At the a collision-limit estimate on ωB97M-V//PBE0-D3(BJ) level, the gas-phase reaction GeH2(NMe3) → GeH2 + NMe3 (remark: not checked against measurements) shows a log10 of an upper bound on the high-pressure rate constant in s⁻¹ at 200 °C of 5.0, a log10 of an upper bound on the high-pressure rate constant in s⁻¹ at 300 °C of 7.1 and a log10 of an upper bound on the high-pressure rate constant in s⁻¹ at 400 °C of 8.6. According to r2SCAN+rVV10, a free-standing (001) film of 4 cation layers cut from polar orthorhombic (Pca21) HfO2 (polar axis c, bare, faces named by its polarization as cut) (remark: not checked against measurements; the film left that phase as it relaxed, and what it became depends on the search) has an excess stress per surface in the direction of the 5.01 Å cell edge (positive values tensile) of 4.25 N/m, a surface excess stress per side of the slab, at right angles to the 5.01 Å cell axis (negative if compressive) of 5.52 N/m and a magnitude of the excess shear stress per face along the 5.01 Å cell edge of 5.12 N/m.